Computed values

Within r²SCAN+rVV10, tetragonal AlAgSiTe$_4$ (I$\bar{4}$, #82) is found to have a cell volume per atom of 30.3 Å³/atom.
AgBrCl (I4/mmm) was studied in r²SCAN+rVV10, where its cell volume per atom equals 26.1 Å³/atom.